DFT results

Li2AgPS4 (I-42m); optPBE-vdW; electron effective mass m*: 0.30 mₑ
RbCsSc2Te4 (#187); r2SCAN; electron effective mass m*: 0.64 mₑ
NaLi2AlF6 (#148); r2SCAN; electron effective mass m*: 0.64 mₑ
lutetium orthoniobate (LuNbO4) (#216); r2SCAN; electron effective mass m*: 0.98 mₑ